First-principles data

r²SCAN on r²SCAN+rVV10 geometries run on amorphous TiSi2O6 network, one Ne atom, at one cell's bottleneck, in a ring of 2 Ti, 4 Si and 6 O atoms, centred 1.91 Å from the nearest atom of the undisturbed glass, closest contact Ne to O 2.45 Å (remark: not checked against measurements; a learned potential made the glass; counted from a lower form of the glass) finished: barrier to diffusion (highest point of the easiest path through the glass, relative to the lowest site) = 0.53 eV